Within DFT-r2SCAN, HfZrNi4Si4 (Cmmm) is found to have a ΔH$_f$ of -0.81 eV/atom. Within DFT-PBEsol, Hf4MoSi3C8 (P3m1) is found to have a mass per unit volume of 7.769 g cm⁻³, an average nearest-neighbor distance of 2.000 Å, a lattice constant a of 3.297 Å and a ⟨d⟩ from the Hf site to its 4 NNs of 2.118 Å. K$_3$Na$_2$AuO$_2$Te (P-4m2, tetragonal) (+2% biaxial strain in the (001) plane, other dimensions held) was studied in DFT-HSE06, where its calculated band gap equals 2.65 eV. Within DFT-PBEsol, Tl2WBr6 (Fm-3m, cubic) (-3% biaxial strain in the (111) plane) is found to have an average DOS within approximately ±0.2 eV of the Fermi level of 0.929 states/eV per atom, a strain energy of 8.015 meV atom⁻¹ and an avg. in-plane stress (+ = tension) of -1.663 GPa.